Ca2Sr3Ge2N6 (No. 12)
functional: Meep, on r²SCAN with the gap of HSE06
wire-grid extinction ratio at 193 nm: 43.6 dB
wire-grid transmittance at 193 nm: 27 %

Sb2O3 (Pccn)
functional: Meep, on r²SCAN+rVV10 with the gap of HSE06
wire-grid extinction ratio at 193 nm: 38.5 dB
wire-grid transmittance at 193 nm: 26 %